Calculated properties

HSE06 hybrid DFT gives silver on a lattice site in diamond (carbon) (q = 0, S = 3/2, approximately T$_{d}$ symmetry) a net spin magnetization summed over all Ag sites of 0.53 electrons and a net spin magnetization summed over all C sites of 2.47 electrons.
PBEsol on HSE06 geometries gives a silver dopant on a silicon site in zinc-blende SiGe (F-43m, No. 216) (ordered alloy phase, net charge -2, electron spin 1/2, defect symmetry close to C1) a net spin magnetization summed over all Ag sites of 0.13 electrons, a net spin magnetization summed over all Ge sites of 0.54 electrons and a net spin magnetization summed over all Si sites of 0.33 electrons.